Computed values

| formula | space group | case | method | result |
|---|---|---|---|---|
| La7Mg | Fm-3m | face: (1 0 0) | DFT (r2SCAN) | surface energy of the lowest termination of (100) 0.72 J/m²; work function of the lowest termination of (100) 2.82 eV |
| orthorhombic Na2B5C2N3 | C222_1, No. 20 | neutral N monovacancy, nitrogen chemical potential at its upper limit | DFT (r2SCAN) | formation energy 6.75 eV |